{"formula": "O dangling bond with one Ge backbond close to the interface of GeO2 on Ge(111)", "case": "within non-crystalline GeO2, 5.3 Å from interface no. 2", "xc": "HISS", "remark": "one site in one model; one charge is only metastable; the same calculation in HSE06 missed its lab check", "thermodynamic charge-state transition energy (0/-1) from the top of the germanium valence band [eV]": -0.25}
{"formula": "As on the Ga site near the interface of Al2O3 on As-terminated GaAs(001)", "case": "8.1 Å into the GaAs from interface 2, lower As-terminated (001) GaAs surface against Al2O3, 4 As nearest neighbours", "xc": "HSE06", "remark": "one site in one model; this method missed its lab check", "effective U for charge state +1 [eV]": 0.34}